Computed values

Calculations on a free-standing (-111) slab of monoclinic (P21/c) ZrO2 with 6 cation layers (2 × H2O on each surface, 2 Al replacing Zr with 1 O vacancy per 44 Å², dopants in the midplane layers) with one-shot HSE06 on r²SCAN+rVV10 orbitals and geometries (remark: not checked against measurements) yield a solution energy relative to corundum and monoclinic ZrO2 of 1.418 eV per Al.